Computed values

At the HSE06 level, CaPbGe2Cl14 (P-31c) shows a theoretical band gap of 3.05 eV.

At the HSE06 level, Y2PoO2 (C2/c) shows a theoretical band gap of 1.74 eV.

At the HSE06 level, Li2PbF6 (P-31m) shows a theoretical band gap of 5.37 eV.

According to HSE06, KPF6Kr2 (Fm-3m) has a theoretical band gap of 8.92 eV.

At the HSE06 level, ZnTl2F4 (I4/mmm) shows a theoretical band gap of 4.79 eV.

According to DD-r2SCANH with spin-orbit coupling, Si5O(AsO4)6 (R-3) has a theoretical band gap of 8.26 eV.

According to r²SCAN, GaMn3C (Pm-3m) has a theoretical band gap of 0.00 eV.

At the HSE06 level, NbOCl2 (niobium oxydichloride) (C2) shows a theoretical band gap of 1.85 eV.